Simulation summary

Compound & System & Theory & Shortest adsorbate–surface O–Ir distance [Å] \\
\hline
acetone adsorbed on bare Ir(111) & molecularly adsorbed at 0.98 per nm² & vdW-DF2 & 2.28 \\